HfMoN2 (P-6m2), (11-20) surface, 5.9 Å film by DFT-PBE → N(E) within ~0.2 eV of EF 0.608 states/eV per atom
InAl₂As₃ (#44), (010) face, 12.4 Å thick layer by DFT-PBE → surface formation energy 0.69 J/m2
Cd₂HgZn₃Se₃Te₃ (#157) by DFT-PBEsol → frequency of the highest optical mode at Γ in the computed cell 193.4 cm^-1, alloy formation enthalpy from the P3m1 parent compounds HgZnSeTe and CdZnSeTe 0.246 meV per atom
Ca4In4SbAs3 (R3m), Si substituting for Sb, 1 in 4 by DFT-r2SCAN → calculated E_gap (HOMO-LUMO) 0.000 eV